First-principles data

| Crystal | Space group | System | Functional | Calculated smallest direct gap [eV] |
|---|---|---|---|---|
| Ga₃AlSeTe₅ (010) | Cm | t_film = 8.3 Å | HSE06 | 2.133 |
| Th₂N₂S (11-20) | P-3m1 | t_film = 8.0 Å | HISS+SOC | 2.841 |